Within PET-OMat-S (machine-learned potential), hexagonal tungsten carbide is found to have a K_0 of 377 GPa. Experiment gives WC (P-6m2) a bulk modulus of 421 GPa.
intermetallic PdPtMn2 (F-43m) was studied in DFT (PBEsol) (remark: not the ground state), where its mass per unit volume equals 11.93 g/cc, its mean nearest-neighbour (NN) spacing equals 2.650 Å, its cell parameter a equals 6.119 Å and its ⟨d⟩ from the Pd site to its 8 NNs equals 2.650 Å.
Ta3Nb4VN8 (Cm) (+1.2% biaxial strain in the (001) plane) was studied in r2SCAN meta-GGA, where its mean atomic volume equals 11 A^3/atom.
Within PBE+D3(BJ), the tantalum platinum sulfide TaPtS4 (P2/m) is found to have a mean atomic volume of 19 A^3/atom.